Simulation summary

- monoclinic Na2Cu2HfS4 (space group C2/m), gap: HSE06, wavelength: 2000, height: 400: r2SCAN with the gap of HSE06, with independent particles n_max at 2000 nm 2.76
- Ga2GeSe (space group I-42d), gap: own, wavelength: 2000, height: 310: r2SCAN with the gap of HSE06, with independent particles n_max at 2000 nm 3.49